Computed values

r2SCAN+U shifted to the HSE06 gap gives USrNa2F8 (I-4m2, No. 119) an onset of direct absorption at 1 per μm of 6.66 eV, a computed onset above band gap of 3.23 eV, an onset of direct absorption at 10 per μm of 6.77 eV, a direct absorption at 589 nm of 0.00 per μm and an efficiency of an ideal solar cell 0.5 μm thick by direct absorption of 0.1 %.
r2SCAN predicts that Ni6NbSb (Pmm2, No. 25) has a unscreened plasma energy of free electrons of 3.35 eV, a least unscreened plasma energy over polarisations of 2.98 eV, a lowest plasmon of 16.10 eV, a sunlight absorbed by an opaque piece of 40 %, a daylight through a 10 nm film of 16 % and a width of hyperbolic range of 0.00 eV.
r2SCAN gives AlCr5V6 (Immm, No. 71) an elastic constant (C44) of 45.8 GPa, an elastic constant (C55) of 82.3 GPa and an elastic constant (C66) of 47.1 GPa.
r2SCAN gives R-niobia (C2/m, No. 12) a bulk modulus of 159 GPa.
r2SCAN gives ReTc2Se4 (P1) a states at the Fermi level of 0.20 per eV per atom.
r2SCAN predicts that AuNbTa2 (Cmmm, No. 65) has a resistivity times mean free path along worst axis of 18.4 ×10⁻¹⁶ Ω m².
r2SCAN gives Zn15Cu2Ca2 (R-3m, No. 166) a mean Bader charge (Ca) of 1.36 e, a mean Bader charge (Cu) of -0.20 e and a mean Bader charge (Zn) of -0.16 e.
r2SCAN+rVV10 shifted to the HSE06 gap gives BaGe3Se4 (Pm, No. 6) a refractive index at 589 nm (at 17° from a) of 3.34, a refractive index at 589 nm (at 18° from c) of 3.64 and a refractive index at 589 nm (along b) of 4.27.